AlPdY4Zn2(10-10) surface in R-3m, 7.2 Å film; DFT (r2SCAN); work function Φ 3.2 eV
Ti3TaMo8 in Immm, (001) surface, 9.5 Å film; DFT (r2SCAN); work function Φ 4.1 eV